Computed values

[HSE06 hybrid DFT] BaTa2Se2S4 (Cm), at 1 GPa: largest Ta–ligand distance in the first coordination shell = 2.827 Å, dilatation ΔV/V = -2.283 %
[r2SCAN meta-GGA] Ta6V2Pd (Immm, orthorhombic): largest Ta–ligand distance in the first coordination shell = 3.294 Å
[r2SCAN meta-GGA] ordered TiTa0.5Nb0.5Co2Al2 (Cm, monoclinic), under biaxial strain of +3% in the (001) plane: largest Ta–ligand distance in the first coordination shell = 3.019 Å, strain perpendicular to the (001) plane = -2.893 %
[r2SCAN meta-GGA] TaNbN (Cm), -0.75% biaxial strain in the (001) plane: largest Ta–ligand distance in the first coordination shell = 2.154 Å, strain perpendicular to the (001) plane = 0.696 %
[r2SCAN meta-GGA] Ta9Ir (C2/m), -1% uniaxial strain along [010]: largest Ta–ligand distance in the first coordination shell = 3.315 Å, mean transverse normal strain = 0.368 %
[r²SCAN+D3(BJ)] TaPtTe5 (Cmcm, orthorhombic): largest Ta–ligand distance in the first coordination shell = 2.948 Å
[HSE06 hybrid DFT] BaTa2S6 (C2/m, monoclinic), under biaxial strain of +1% in the (100) plane: largest Ta–ligand distance in the first coordination shell = 2.679 Å, strain perpendicular to the (100) plane = -0.697 %
[HSE06 hybrid DFT] M-type lutetium tantalate (C2/c, monoclinic), under biaxial strain of +1% in the (100) plane: largest Ta–ligand distance in the first coordination shell = 1.944 Å, strain perpendicular to the (100) plane = -0.643 %
[r2SCAN meta-GGA] Ta3Ru3Pd2 (Pmmm), -2.25% biaxial strain in the (100) plane: largest Ta–ligand distance in the first coordination shell = 2.916 Å, strain perpendicular to the (100) plane = 2.204 %
[r2SCAN meta-GGA] TaNb2MoW12 (Fmmm, orthorhombic), pressure: 12 GPa: largest Ta–ligand distance in the first coordination shell = 2.729 Å, dilatation ΔV/V = -3.772 %
[r2SCAN meta-GGA] Hf3Ta4TiSi4 (Amm2), +2% biaxial strain in the (001) plane: largest Ta–ligand distance in the first coordination shell = 3.407 Å, strain perpendicular to the (001) plane = -1.105 %
[r2SCAN meta-GGA] Ba2CaTaO6 (C2/m, monoclinic), under biaxial strain of -1% in the (001) plane: largest Ta–ligand distance in the first coordination shell = 1.989 Å, strain perpendicular to the (001) plane = 0.947 %
[r2SCAN meta-GGA] TaNiPt (C2/m, monoclinic), under biaxial strain of +3% in the (001) plane: largest Ta–ligand distance in the first coordination shell = 2.945 Å, strain perpendicular to the (001) plane = -2.615 %
[r2SCAN meta-GGA] Y2TaCo2 (Immm, orthorhombic), under biaxial strain of +1.5% in the (001) plane: largest Ta–ligand distance in the first coordination shell = 2.483 Å, strain perpendicular to the (001) plane = -1.444 %
[r2SCAN meta-GGA] Ta2NiAs (P21/m, monoclinic), under biaxial strain of -1% in the (100) plane: largest Ta–ligand distance in the first coordination shell = 3.070 Å, strain perpendicular to the (100) plane = 1.136 %
[r2SCAN meta-GGA] Ta2Zn (Fmmm, orthorhombic), ε_[010] = +2%, uniaxial: largest Ta–ligand distance in the first coordination shell = 3.511 Å, mean transverse normal strain = -0.595 %
[r2SCAN meta-GGA] Hf3Ta3Si4 (Amm2, orthorhombic): largest Ta–ligand distance in the first coordination shell = 2.726 Å
[r2SCAN meta-GGA] Ti2Ta2Nb2C3 (C2/m, monoclinic), under biaxial strain of +0.75% in the (001) plane: largest Ta–ligand distance in the first coordination shell = 2.189 Å, strain perpendicular to the (001) plane = -0.574 %
[r2SCAN meta-GGA] Ta5Al (Cmmm, orthorhombic), ε_[010] = +0.75%, uniaxial: largest Ta–ligand distance in the first coordination shell = 3.430 Å, mean transverse normal strain = -0.262 %
[r2SCAN meta-GGA] Zr2CrWTa4C8 (P-1, triclinic), under biaxial strain of -1.5% in the (001) plane: largest Ta–ligand distance in the first coordination shell = 2.321 Å, strain perpendicular to the (001) plane = 0.948 %
[r2SCAN meta-GGA] Ta9Cu (Cmmm), at 1.5 GPa: largest Ta–ligand distance in the first coordination shell = 3.344 Å, dilatation ΔV/V = -0.750 %
[HSE06 hybrid DFT] LaTaN2O (Fmmm, orthorhombic), under biaxial strain of +1.5% in the (001) plane: largest Ta–ligand distance in the first coordination shell = 2.083 Å, strain perpendicular to the (001) plane = -0.817 %
[r2SCAN meta-GGA] Ta3V3N10 (Amm2, orthorhombic): largest Ta–ligand distance in the first coordination shell = 2.170 Å
[HSE06 hybrid DFT] B-tantala, ε_[100] = +2.25%, uniaxial: largest Ta–ligand distance in the first coordination shell = 2.166 Å, mean transverse normal strain = -0.651 %
[r2SCAN meta-GGA] Ta5Rh (Cmmm, orthorhombic), ε_[100] = +3%, uniaxial: largest Ta–ligand distance in the first coordination shell = 3.375 Å, mean transverse normal strain = -1.090 %
[r²SCAN+D3(BJ)] TaWMo2S8 (Cm, monoclinic), under biaxial strain of -2.4% in the (100) plane: largest Ta–ligand distance in the first coordination shell = 2.425 Å, strain perpendicular to the (100) plane = 0.816 %
[r2SCAN meta-GGA] ZrTa5B6 (C2/m, monoclinic), under biaxial strain of -1% in the (001) plane: largest Ta–ligand distance in the first coordination shell = 2.342 Å, strain perpendicular to the (001) plane = 0.633 %
[GGA-PBEsol] ordered InTa0.5Nb0.5O4 (P2, monoclinic), under biaxial strain of +2.4% in the (010) plane: largest Ta–ligand distance in the first coordination shell = 2.119 Å, strain perpendicular to the (010) plane = -2.399 %
[r2SCAN meta-GGA] Ta3W13 (Amm2, orthorhombic): largest Ta–ligand distance in the first coordination shell = 2.803 Å
[r²SCAN+rVV10] Ta2NbWSe8 (Pmm2, orthorhombic), under biaxial strain of +4.5% in the (010) plane: largest Ta–ligand distance in the first coordination shell = 2.650 Å, strain perpendicular to the (010) plane = -1.742 %
[r2SCAN meta-GGA] MoTa2Nb4 (C2/m), at 3 GPa: largest Ta–ligand distance in the first coordination shell = 3.338 Å, dilatation ΔV/V = -1.486 %
[r2SCAN meta-GGA] Ti3TaC3 (Cmcm, orthorhombic), under biaxial strain of -0.8% in the (010) plane: largest Ta–ligand distance in the first coordination shell = 2.163 Å, strain perpendicular to the (010) plane = 0.514 %